We ran rev-vdW-DF2 on a neutral Cd_Se center (next to 2 Cd and 4 Sn) in CdSn4Se5 in I4, no. 79 (supercell size: 30 atoms, reference: pure elements) (remark: doubtful: it includes the strain energy of another functional's geometry) and found that its formation energy is 1.9 eV.

When a neutral V_Al center (site 3 of 4) in Sc2GaAl5N8 in Cm, no. 8 (supercell size: 32 atoms, reference: pure elements) is calculated with HSE06 hybrid DFT (remark: doubtful: it includes the strain energy of another functional's geometry), the formation energy is 9.2 eV.

When a neutral V_S center in Cd2OS in Cmc21, no. 36 (supercell size: 32 atoms, reference: pure elements) is calculated with SCAN+rVV10 (remark: doubtful: it includes the strain energy of another functional's geometry), the formation energy is 2.2 eV.

We ran PET-OMAD-S (machine-learned potential) on a neutral V_Ge center in NbGe2 in P6422, no. 181 (supercell of 27 atoms, under germanium-rich conditions) and found that its formation energy is 1.5 eV.

When a neutral Si_S center in Sc3SiS2 in Immm, no. 71 (supercell size: 30 atoms, reference: pure elements) is calculated with r2SCAN meta-GGA, the formation energy is 3.1 eV.

When a neutral Sc_Te center in Sc2Te in I4/mmm, no. 139 (supercell of 30 atoms, under scandium-rich conditions) is calculated with HSE06 hybrid DFT (remark: doubtful: it includes the strain energy of another functional's geometry), the formation energy is 1.7 eV.

We ran MACE-MPA-0 (machine-learned potential) on a neutral V_Sr center in SrLaY2Co in P4/mmm, no. 123 (supercell size: 30 atoms, reference: pure elements) and found that its formation energy is 1.1 eV.

We ran r2SCAN meta-GGA on a neutral Ag_La center in LaAg5 in F-43m, no. 216 (supercell of 24 atoms, under lanthanum-rich conditions) and found that its formation energy is 2.5 eV.